{"compound": "alpha-quartz SiO2(0001) carrying 9.7 geminal silanols per square nanometre", "system": "band of the O-H stretch of weakly hydrogen-bonded OH bonded to Si (one mode per cell) at the reacting site after the step O-H* + HfCl4 → O-HfCl3* + HCl, in-plane cell area of 1.4 nm²", "method": "DFT-PBEsol", "remark": "not checked against measurements; the product may have lower forms; rough, from few k-points", "IR intensity per cell summed over both in-plane directions [km/mol]": 320}